Calculations on SnGe2O6 (C2) with rigid-ion Morse (force field) yield a Debye characteristic temperature from elastic data of 237.0 K. With LDA, we obtain for LaBiPb2 (P4/mmm) a Debye characteristic temperature from elastic data of 143.3 K. With r²SCAN, we obtain for Mg2CdZnO4 (P3m1) a Debye characteristic temperature from elastic data of 401.4 K. Calculations on TiHf2NbC4 (C2/m) with PBEsol yield a Debye characteristic temperature from elastic data of 659.6 K.